the reaction Ru(C6H6)* + O* → Ru* + cyclo[CH(O)CHCHCHCHCH]* on Ru(10-11)
functional: rev-vdW-DF2
remark: the saddle is only one stage's, and another may be higher; DFT didn't follow the whole path
Ru-C distance in the transition state (breaking bond): 2.15 Å
C-O distance in the transition state (forming bond): 1.98 Å
magnitude of the transition state's imaginary frequency (rigid slab): 372 cm-1
net Bader charge on the adsorbate in the transition state: -0.60 e
zero-point correction to the forward barrier: 0.04 eV

reaction Ru(tmm)(CO)2* → Ru(CO)2* + tmm* on Ru/Si-terminated CsCl-type RuSi(110), tmm: trimethylenemethane
functional: rev-vdW-DF2
remark: close to its periodic image, so may depend on the cell's size
Ru-C distance in the transition state (breaking bond): 2.85 Å
magnitude of the transition state's imaginary frequency (rigid slab): 54 cm-1
net Bader charge on the adsorbate in the transition state: -1.09 e
zero-point correction to the forward barrier: -0.02 eV

reaction Ru(acac)2(CO)* → Ru(acac)2* + CO* on Al-terminated RuAl(100), acac: acetylacetonate
functional: rev-vdW-DF2
remark: the saddle has no imaginary mode on a rigid slab
Ru-C distance in the transition state (breaking bond): 3.28 Å
net Bader charge on the adsorbate in the transition state: -4.97 e
zero-point correction to the forward barrier: -0.06 eV